hydroxylated hexagonal La2O3(0001) surface with 10.0 OH/nm², reaction OH* + N2H4 → NHNH2* + H2O (surface group's replacement), 1.20 nm² slab cell / r2SCAN+rVV10 (remark: the saddle may be that of another motion) / d(H–O) at the TS (bond formed) 1.05 angstrom / d(La–N) at the TS (bond formed) 2.59 angstrom / d(N–H) at the TS (bond cleaved) 1.58 angstrom / TS bond length of the shorter of the two La–O bonds that are cleaved 2.82 angstrom / TS bond length of the longer of the two La–O bonds that are cleaved 4.54 angstrom / νi(TS), lower bound 36 cm⁻¹
α-cristobalite SiO2(101) with 4.9 single silanols per nm², reaction O-Mn(C5H5)* + H2O + H2O → O-Mn(OH)* + CpH + H2O (co-reactant's ligand exchange; following O-H* + MnCp2 → O-Mn(C5H5)* + CpH; the grafted Mn is bonded to one O and one OH of the surface), 1.63 nm² cell / r2SCAN+rVV10 (remark: the reference surface isn't in its lowest form; the reference surface relaxed to a lower form) / d(H–O) at the TS (bond formed) 1.11 angstrom / d(H–C) at the TS (bond formed) 1.39 angstrom / d(Mn–O) at the TS (bond formed) 2.04 angstrom / TS bond length of the shorter of the two O–H bonds that are cleaved 1.25 angstrom / TS bond length of the longer of the two O–H bonds that are cleaved 1.33 angstrom / TS bond length r(Mn–C), shortest of 5 bonds broken in the reaction 2.31 angstrom